Formula & Symmetry & System & Method & Calculated VBM–CBM gap [eV] \\
\hline
Ag1 Cu1 F2 & Pmma & - & LDA & 0.00 \\
RuPdGe2Si2 & R-3m & - & HSE & 0.00 \\
S2 Sc2 Se1 & Immm & under +3% shear between [001] and [100] & DD-RSH-CAM & 2.39 \\
AuAg4CuSn4 & Pm & +2% biaxial strain in the (001) plane & r²SCAN & 0.00 \\